Simulation summary

At the PBEsol+D3 level, a nanosheet of In1 Sb3 Se6 (remark: doubtful) shows a CBM depth below vacuum of 4.73 eV.

According to LDA, a nanosheet of B1 N1 O2 (remark: doubtful) has a CBM depth below vacuum of 7.50 eV.

At the HSEsol level, a sheet of MoW3O8 shows a CBM depth below vacuum of 5.22 eV.

At the r2SCAN level, a nanosheet of S1 Se1 Zr1 (remark: doubtful) shows a CBM depth below vacuum of 5.16 eV.

According to HSE06@PBE, a sheet of In3Al2GaSe6 (+0.75% uniaxial strain along a shortest lattice vector) (remark: doubtful) has a CBM depth below vacuum of 4.27 eV.

At the LDA level, a nanosheet of molybdenum ditelluride shows a CBM depth below vacuum of 3.94 eV.

According to rSCAN, a sheet of Bi2S3 (+1.2% biaxial strain in its plane) has a CBM depth below vacuum of 5.49 eV.

According to PBE, a nanosheet of Cl3 Cr2 F3 (+0.8% in-plane uniaxial strain perpendicular to the shortest lattice vector) (remark: doubtful) has a CBM depth below vacuum of 4.58 eV.

According to optB86b-vdW, a sheet of InGaS2 (remark: doubtful) has a CBM depth below vacuum of 4.75 eV.

According to r2SCAN, a sheet of Hf4TiSe10 has a CBM depth below vacuum of 5.32 eV.

According to PBE, a nanosheet of lead fluoride has a CBM depth below vacuum of 3.52 eV.

At the HSE06 level, a sheet of MnI2 (+2% uniaxial strain along a shortest lattice vector) shows a CBM depth below vacuum of 2.98 eV.

According to r2SCAN, a sheet of PtSSe (-3% biaxial strain in its plane) has a CBM depth below vacuum of 4.41 eV.

At the HSE06@PBE level, a sheet of Tl2O (+1.5% biaxial strain in its plane) shows a CBM depth below vacuum of 3.73 eV.

According to PBEsol, a nanosheet of Bi2 Ge1 Se1 Te3 (remark: doubtful) has a CBM depth below vacuum of 5.08 eV.

At the HSE06 level, a nanosheet of zirconium disulfide shows a CBM depth below vacuum of 5.02 eV.